Sc₂Co₂Si(100) surface (Immm, No. 71), 7.5 Å thick layer by DFT (LDA) (remark: doubtful: it includes the strain energy of another functional's geometry) → E_surf 2.13 J m-2
Ta₂Ni₂GeSi(010) surface (Pmc2₁, No. 26), 14.1 Å thick layer by MACE-MPA-0 (machine-learned potential) → E_surf 2.26 J m-2
HfTa₄Nb₅(101) surface (P4/mmm, No. 123), 6.4 Å thick layer by DFT-PBEsol → E_surf 2.64 J m-2
SrTiNiAs₂(100) surface (I-4m2, No. 119), 3.9 Å thick layer by DFT-r2SCAN → E_surf 1.03 J m-2
FePt₂Ni₈(100) surface (C2/m, No. 12), 6.2 Å thick layer by DFT-r2SCAN → E_surf 2.33 J m-2
YAgAl₄Ge₂(10-10) surface (R-3m, No. 166), 4.9 Å thick layer by DFT-HSE06 (remark: doubtful: it includes the strain energy of another functional's geometry) → E_surf 1.14 J m-2
AuSb (Fm-3m), (110) surface, 10.0 Å film by r2SCAN+SOC → E_surf 0.70 J m-2
Bi₂InS₄I(010) surface (C2/m, No. 12), 3.9 Å thick layer by DFT-PBEsol → E_surf 0.22 J m-2
MnCu2Zn6 (C2/m), (001) surface, 11.3 Å film by MACE-MPA-0 (machine-learned potential) (remark: not the ground state) → E_surf 1.00 J m-2
YNi2In (R-3m), (11-20) surface, 6.6 Å film by DFT-PBEsol → E_surf 1.51 J m-2
ScSe₂(001) surface (C2/m, No. 12), 10.4 Å thick layer by PET-OMat-S (machine-learned potential) → E_surf 0.25 J m-2
MoMnIrSi (F-43m), (110) surface, 6.3 Å film by TM (remark: doubtful: it includes the strain energy of another functional's geometry) → E_surf 2.86 J m-2
Sc2Hf3N4 (P-3m1), (10-11) surface, 5.4 Å film by HSE12s (remark: doubtful: it includes the strain energy of another functional's geometry) → E_surf 2.36 J m-2
Cu2Ge (P4/nmm), (100) surface, 9.2 Å film by DFT-PBEsol → E_surf 1.31 J m-2
ZrGe₃(001) surface (Cmcm, No. 63), 11.5 Å thick layer by DFT-r2SCAN → E_surf 0.96 J m-2
TaPd₂Cu(100) surface (I4/mmm, No. 139), 7.7 Å thick layer by rev-vdW-DF2 → E_surf 2.38 J m-2
GaB₂P₂Sb(11-20) surface (P3m1, No. 156), 3.6 Å thick layer by DFT-HSE06 (remark: doubtful: it includes the strain energy of another functional's geometry) → E_surf 0.63 J m-2
Nb2Pd (I4/mcm), (101) surface, 7.9 Å film by AM05 (remark: doubtful: it includes the strain energy of another functional's geometry) → E_surf 2.42 J m-2
RhCo₂Pt(100) surface (I-4m2, No. 119), 7.4 Å thick layer by DFT-HSE06 (remark: doubtful: it includes the strain energy of another functional's geometry) → E_surf 1.81 J m-2
LaNi₂SnP(100) surface (P4/nmm, No. 129), 8.5 Å thick layer by DFT-PBEsol → E_surf 1.20 J m-2
Rb₂PdF₆(111) surface (Fm-3m, No. 225), 9.9 Å thick layer by r2SCAN+D3(BJ)-ATM → E_surf 0.19 J m-2
HfCoAl₂(001) surface (Cmcm, No. 63), 9.9 Å thick layer by MACE-MPA-0 (machine-learned potential) → E_surf 2.09 J m-2
wurtzite lithium bromide(10-10) surface, 3.6 Å thick layer by r2SCAN+rVV10 (remark: doubtful: it includes the strain energy of another functional's geometry) → E_surf 0.22 J m-2
Nb8Au (I4/mmm), (101) surface, 9.5 Å film by DFT-PBEsol → E_surf 2.62 J m-2
HfTe(11-20) surface (P-6m2, No. 187), 9.2 Å thick layer by DFT-HSE06 (remark: doubtful: it includes the strain energy of another functional's geometry) → E_surf 1.15 J m-2
Na₃Ca₂TaO₆(001) surface (Fddd, No. 70), 9.8 Å thick layer by DFT-r2SCAN → E_surf 1.10 J m-2
ZrIr2Zn (Fm-3m), (110) surface, 6.6 Å film by HSE12+SOC (remark: doubtful: it includes the strain energy of another functional's geometry) → E_surf 2.39 J m-2
Ti₅Ir₆Zn(001) surface (Immm, No. 71), 12.3 Å thick layer by DFT-PBEsol → E_surf 2.69 J m-2
face-centered cubic zirconium(110) surface, 11.0 Å thick layer by PET-OMAD-S (machine-learned potential) → E_surf 1.74 J m-2; vs expt.: Zr (α (hcp), P63/mmc): mean surface energy = 1.9 J/m²
Sc₄Rh₂AuCu(10-10) surface (R-3m, No. 166), 6.6 Å thick layer by DFT-PBEsol → E_surf 1.62 J m-2
RuNi₄Al₅(100) surface (C2/m, No. 12), 17.8 Å thick layer by DFT-r2SCAN → E_surf 2.09 J m-2
Ta3Mo (I4/mmm), (100) surface, 6.9 Å film by r2SCAN+SOC → E_surf 2.74 J m-2